Simulation summary

Formula, Symmetry, Case, Theory, Remark, Surface energy γ [J/m^2]
CaScTiPt2, I-4m2, "(100) surface, 6.6 Å film", HISS, doubtful: it includes the strain energy of another functional's geometry, 1.39
CsIF6, "R-3, No. 148", "(11-20) surface plane, 4.1-Å-thick slab", PET-MAD-S 1.6 (machine-learned potential), -, 0.13
calcium vanadium oxide Ca2VO4, "Pbam, No. 55", "(010) surface plane, 9.2-Å-thick slab", PET-OMat-S (machine-learned potential), -, 1.18
Ti-Ta-Ru compound Ti2TaRu3, "Cmmm, No. 65", "(100) surface plane, 8.7-Å-thick slab", CHGNet 0.3.0 (machine-learned potential), -, 1.00